* gaseous AsH2(CF3), name: (trifluoromethyl)arsine: binary-encounter-Bethe (BEB) theory on G0W0 levels//ωB97X-D3(BJ) (remark: not checked against measurements) total electron-impact ionization cross section at 100 eV 9.14 Å², total electron-impact ionization cross section at 200 eV 7.85 Å², total electron-impact ionization cross section at 500 eV 4.94 Å², total electron-impact ionization cross section at 1000 eV 3.09 Å²
* gaseous GeF2(OH), name: difluoro(hydroxo)germanium: binary-encounter-Bethe (BEB) theory on G0W0 levels//ωB97X-D3(BJ) (remark: not checked against measurements) total electron-impact ionization cross section at 100 eV 7.10 Å², total electron-impact ionization cross section at 200 eV 6.23 Å², total electron-impact ionization cross section at 500 eV 3.98 Å², total electron-impact ionization cross section at 1000 eV 2.49 Å²
* gaseous GeF3I, name: trifluoroiodogermane: binary-encounter-Bethe (BEB) theory on G0W0 levels//ωB97X-D3(BJ) (remark: not checked against measurements) total electron-impact ionization cross section at 100 eV 10.3 Å², total electron-impact ionization cross section at 200 eV 8.58 Å², total electron-impact ionization cross section at 500 eV 5.30 Å², total electron-impact ionization cross section at 1000 eV 3.29 Å²
* gaseous TiH2Cl2, name: dichlorodihydridotitanium: binary-encounter-Bethe (BEB) theory on G0W0 levels//ωB97X-D3(BJ) (remark: not checked against measurements) total electron-impact ionization cross section at 100 eV 10.7 Å², total electron-impact ionization cross section at 200 eV 8.37 Å², total electron-impact ionization cross section at 500 eV 4.87 Å², total electron-impact ionization cross section at 1000 eV 2.94 Å²
* gaseous RuO2H2, name: dihydridodioxoruthenium: binary-encounter-Bethe (BEB) theory on G0W0 levels//ωB97X-D3(BJ) (remark: not checked against measurements) total electron-impact ionization cross section at 100 eV 8.56 Å², total electron-impact ionization cross section at 200 eV 7.29 Å², total electron-impact ionization cross section at 500 eV 4.55 Å², total electron-impact ionization cross section at 1000 eV 2.82 Å²
* gaseous SnHBr3, name: tribromohydridotin: binary-encounter-Bethe (BEB) theory on G0W0 levels//ωB97X-D3(BJ) (remark: not checked against measurements) total electron-impact ionization cross section at 100 eV 15.4 Å², total electron-impact ionization cross section at 200 eV 11.3 Å², total electron-impact ionization cross section at 500 eV 6.25 Å², total electron-impact ionization cross section at 1000 eV 3.69 Å²
* gaseous AsCl2(NCO), name: dichloro(isocyanato)arsine: binary-encounter-Bethe (BEB) theory on G0W0 levels//ωB97X-D3(BJ) (remark: not checked against measurements) total electron-impact ionization cross section at 100 eV 14.1 Å², total electron-impact ionization cross section at 200 eV 11.2 Å², total electron-impact ionization cross section at 500 eV 6.58 Å², total electron-impact ionization cross section at 1000 eV 3.98 Å²
* gaseous InCl2(OSiMe3), name: dichloro(trimethylsiloxo)indium: binary-encounter-Bethe (BEB) theory on G0W0 levels//ωB97X-D3(BJ) (remark: not checked against measurements) total electron-impact ionization cross section at 100 eV 24.0 Å², total electron-impact ionization cross section at 200 eV 19.2 Å², total electron-impact ionization cross section at 500 eV 11.3 Å², total electron-impact ionization cross section at 1000 eV 6.90 Å²
* gaseous SiMe3(O2CH), name: (formato)trimethylsilane: binary-encounter-Bethe (BEB) theory on G0W0 levels//ωB97X-D3(BJ) (remark: not checked against measurements) total electron-impact ionization cross section at 100 eV 17.2 Å², total electron-impact ionization cross section at 200 eV 13.8 Å², total electron-impact ionization cross section at 500 eV 8.21 Å², total electron-impact ionization cross section at 1000 eV 4.99 Å²
* gaseous HfCl4(OMe2), name: tetrachloro(dimethyl ether)hafnium: binary-encounter-Bethe (BEB) theory on G0W0 levels//ωB97X-D3(BJ) (remark: not checked against measurements) total electron-impact ionization cross section at 100 eV 24.4 Å², total electron-impact ionization cross section at 200 eV 19.2 Å², total electron-impact ionization cross section at 500 eV 11.1 Å², total electron-impact ionization cross section at 1000 eV 6.71 Å²
* gaseous CF2Br2, name: dibromodifluoromethane: binary-encounter-Bethe (BEB) theory on G0W0 levels//ωB97X-D3(BJ) (remark: not checked against measurements) total electron-impact ionization cross section at 100 eV 11.3 Å², total electron-impact ionization cross section at 200 eV 9.19 Å², total electron-impact ionization cross section at 500 eV 5.53 Å², total electron-impact ionization cross section at 1000 eV 3.39 Å²
* gaseous CH2=C=CH2, name: allene: binary-encounter-Bethe (BEB) theory on G0W0 levels//ωB97X-D3(BJ) (remark: not checked against measurements) total electron-impact ionization cross section at 100 eV 7.25 Å², total electron-impact ionization cross section at 200 eV 5.68 Å², total electron-impact ionization cross section at 500 eV 3.30 Å², total electron-impact ionization cross section at 1000 eV 1.99 Å²
* gaseous SiH2MeCl, name: chloro(methyl)silane: binary-encounter-Bethe (BEB) theory on G0W0 levels//ωB97X-D3(BJ) (remark: not checked against measurements) total electron-impact ionization cross section at 100 eV 10.0 Å², total electron-impact ionization cross section at 200 eV 7.62 Å², total electron-impact ionization cross section at 500 eV 4.32 Å², total electron-impact ionization cross section at 1000 eV 2.58 Å²
* gaseous SiH3OO, name: silylperoxyl radical: binary-encounter-Bethe (BEB) theory on G0W0 levels//ωB97X-D3(BJ) (remark: not checked against measurements) total electron-impact ionization cross section at 100 eV 7.00 Å², total electron-impact ionization cross section at 200 eV 5.75 Å², total electron-impact ionization cross section at 500 eV 3.47 Å², total electron-impact ionization cross section at 1000 eV 2.13 Å²
* gaseous B(CH2tBu)Cl2, name: dichloro(neopentyl)borane: binary-encounter-Bethe (BEB) theory on G0W0 levels//ωB97X-D3(BJ) (remark: not checked against measurements) total electron-impact ionization cross section at 100 eV 22.1 Å², total electron-impact ionization cross section at 200 eV 17.2 Å², total electron-impact ionization cross section at 500 eV 9.94 Å², total electron-impact ionization cross section at 1000 eV 5.98 Å²
* gaseous SiH2FBr, name: bromofluorosilane: binary-encounter-Bethe (BEB) theory on G0W0 levels//ωB97X-D3(BJ) (remark: not checked against measurements) total electron-impact ionization cross section at 100 eV 8.27 Å², total electron-impact ionization cross section at 200 eV 6.54 Å², total electron-impact ionization cross section at 500 eV 3.84 Å², total electron-impact ionization cross section at 1000 eV 2.33 Å²
* gaseous AlCl2(dmae), name: dichloro(2-dimethylaminoethoxo)aluminium: binary-encounter-Bethe (BEB) theory on G0W0 levels//ωB97X-D3(BJ) (remark: not checked against measurements) total electron-impact ionization cross section at 100 eV 23.4 Å², total electron-impact ionization cross section at 200 eV 18.5 Å², total electron-impact ionization cross section at 500 eV 10.8 Å², total electron-impact ionization cross section at 1000 eV 6.54 Å²
* gaseous B(OiPr)3, name: triisopropoxyborane: binary-encounter-Bethe (BEB) theory on G0W0 levels//ωB97X-D3(BJ) (remark: not checked against measurements) total electron-impact ionization cross section at 100 eV 32.3 Å², total electron-impact ionization cross section at 200 eV 26.0 Å², total electron-impact ionization cross section at 500 eV 15.4 Å², total electron-impact ionization cross section at 1000 eV 9.39 Å²
* gaseous CuBr2, name: copper dibromide: binary-encounter-Bethe (BEB) theory on G0W0 levels//ωB97X-D3(BJ) (remark: not checked against measurements) total electron-impact ionization cross section at 100 eV 10.8 Å², total electron-impact ionization cross section at 200 eV 8.90 Å², total electron-impact ionization cross section at 500 eV 5.56 Å², total electron-impact ionization cross section at 1000 eV 3.50 Å²
* gaseous SnMe3(O2CH), name: (formato)trimethyltin: binary-encounter-Bethe (BEB) theory on G0W0 levels//ωB97X-D3(BJ) (remark: not checked against measurements) total electron-impact ionization cross section at 100 eV 18.1 Å², total electron-impact ionization cross section at 200 eV 14.5 Å², total electron-impact ionization cross section at 500 eV 8.55 Å², total electron-impact ionization cross section at 1000 eV 5.19 Å²
* gaseous SnMe3(OAc), name: (acetato)trimethyltin: binary-encounter-Bethe (BEB) theory on G0W0 levels//ωB97X-D3(BJ) (remark: not checked against measurements) total electron-impact ionization cross section at 100 eV 21.0 Å², total electron-impact ionization cross section at 200 eV 16.8 Å², total electron-impact ionization cross section at 500 eV 9.86 Å², total electron-impact ionization cross section at 1000 eV 5.98 Å²
* gaseous ZnBrI, name: bromoiodozinc: binary-encounter-Bethe (BEB) theory on G0W0 levels//ωB97X-D3(BJ) (remark: not checked against measurements) total electron-impact ionization cross section at 100 eV 11.5 Å², total electron-impact ionization cross section at 200 eV 8.95 Å², total electron-impact ionization cross section at 500 eV 5.36 Å², total electron-impact ionization cross section at 1000 eV 3.33 Å²
* gaseous ReOF3, name: trifluorooxorhenium: binary-encounter-Bethe (BEB) theory on G0W0 levels//ωB97X-D3(BJ) (remark: not checked against measurements) total electron-impact ionization cross section at 100 eV 9.41 Å², total electron-impact ionization cross section at 200 eV 8.51 Å², total electron-impact ionization cross section at 500 eV 5.57 Å², total electron-impact ionization cross section at 1000 eV 3.53 Å²
* gaseous BH3(SMe2), name: (dimethyl sulfide)trihydridoboron: binary-encounter-Bethe (BEB) theory on G0W0 levels//ωB97X-D3(BJ) (remark: not checked against measurements) total electron-impact ionization cross section at 100 eV 12.8 Å², total electron-impact ionization cross section at 200 eV 9.77 Å², total electron-impact ionization cross section at 500 eV 5.57 Å², total electron-impact ionization cross section at 1000 eV 3.34 Å²